At the r2SCAN+rVV10//rev-vdW-DF2 level, the bond scission of adsorbed CH$_{3}$NH that gives CH$_{2}$NH* and H* on molybdenum (110) (remark: not checked against measurements) shows a reaction energy for separately adsorbed reactants and products of -0.74 eV.
According to RPBE//rev-vdW-DF2, the bond scission of adsorbed CH$_{3}$CH$_{2}$CH$_{2}$CH that gives CH$_{3}$CH$_{2}$CH$_{2}$C* and H* on rhodium (111) (remark: not checked against measurements) has a reaction energy for separately adsorbed reactants and products of -0.68 eV.